Computed values

Ga1 N2 Y1 (space group P-4m2) / PW91 / lowest q = 0 optical phonon frequency ν<sub>opt</sub> (minus sign if imaginary) 159.4 1/cm